First-principles data

AM05 run on cubic Ag3BiSe4 (P-43m, cubic) finished: average volume per atom = 28.5 Å³/atom
DFT-HSE06 run on orthorhombic Cu2InGaSe2S2 (Fmm2, orthorhombic) finished: hole conductivity effective mass (directional harmonic mean) = 0.335 m_e, E_mix (ref. Cu2InGaS4 and Cu2InGaSe4, both I-42m) = 7.796 meV per atom